DFT results

scandium cobalt titanium silicide ScCoTiSi2 in C2/m by HSE06 hybrid DFT -> density of states within about 0.4 eV of the Fermi energy 0.333 states/eV per atom
intermetallic UNi3Pt2 in Imm2 by DFT (PBEsol) (remark: doubtful) -> density of states within about 0.4 eV of the Fermi energy 1.294 states/eV per atom, mixing enthalpy with respect to F-43m UPt5 and F-43m UNi5 -0.570 meV per atom
intermetallic Fe5Ni3 in R3m, Mo substitutional on Fe (site 2 of 5), x_Mo = 5% by DFT (PBEsol) -> density of states within about 0.4 eV of the Fermi energy 1.345 states/eV per atom, electron spin polarization in an energy window around E_F -16.34 %, cell spin magnetic moment 48.38 Bohr magnetons, largest on-site spin moment 2.413 Bohr magnetons
Sn2S3Te in P3m1 by r2SCAN+D3(BJ)+SOC -> density of states within about 0.4 eV of the Fermi energy 0.209 states/eV per atom
intermetallic MgLa4Ag2Zn in C2/m by optB88-vdW -> density of states within about 0.4 eV of the Fermi energy 1.108 states/eV per atom
intermetallic AgCu3In in P-1, neutral missing Cu atom (site 1 of 4), 30-atom supercell by r2SCAN+SOC -> density of states within about 0.4 eV of the Fermi energy 0.295 states/eV per atom
Sc6Sb3AsSe2 in C2/m, neutral Sb-on-Se antisite, 36-atom cell by MGGAC -> density of states within about 0.4 eV of the Fermi energy 0.322 states/eV per atom
intermetallic MoPt2Cu in P4/mmm, Nb substitutional on Mo, 1 out of 8 by r2SCAN meta-GGA -> density of states within about 0.4 eV of the Fermi energy 0.575 states/eV per atom